First-principles data

According to PBEsol, Mo6Al7 (space group R-3m) (-0.8% uniaxial strain along [11-20]) has a density of states N(E) averaged over approximately E_F ± 0.4 eV of 0.562 states/eV per atom, an elastic strain energy of 0.926 meV/atom and a stress along the uniaxial loading direction (positive for tension) of -2.392 GPa.

According to LDA, Al₅W (space group P6₃22) has a density of states N(E) averaged over approximately E_F ± 0.4 eV of 0.179 states/eV per atom.